The (011) surface of Ca2AuN (space group Cmcm) was studied in r²SCAN+rVV10, where its surface energy equals 0.94 J/m². Within HSE06, BaSi(PO<sub>4</sub>)<sub>2</sub> (space group C2/m) is found to have a calculated least direct gap of 7.47 eV. Li2SrGeS4 (space group I-42m) was studied in HSE06+D3, where its net magnetic moment equals 0.00 μB per atom. Within r2SCAN, Sc<sub>2</sub>GeSe (space group R-3m) is found to have a density of 4.80 g/cm³, an energy above competing phases of 2 meV/atom, a cohesive energy of 5.04 eV/atom and a states at Fermi level of 0.15 per eV per atom.